When adsorbed SF<sub>4</sub> on bare Ru(0001) (intact molecule, surface coverage 0.99 nm^-2) is calculated with r²SCAN+rVV10 (remark: at best metastable, as a reacted form is lower in r2SCAN+rVV10), the shortest adsorbate–surface S–Ru distance is 2.36 Å, the shortest adsorbate–surface F–Ru distance is 2.18 Å and the largest Δd(S-F) on adsorption is 0.182 Å.